DFT results

Formula; Space group; Case; Theory; Remark; Formation energy [eV]
NiGa5; I4/mcm; neutral Ga vacancy, site 4c at 0 0 0, Ga-rich; r2SCAN; -; 0.42
CaPtSi3; I4mm; V(Pt)×, Pt-rich; r2SCAN; -; 3.80
YAsSe; Pnma; V(As)×, As-rich; r2SCAN; -; 1.30
Pt2B; P63/mmc; V(Pt)×, Pt-rich; r2SCAN; Another defect let the crystal relax to a form that is 26 meV per atom lower, so the crystal is unstable at 0 K, and these numbers are for the undistorted form; 1.03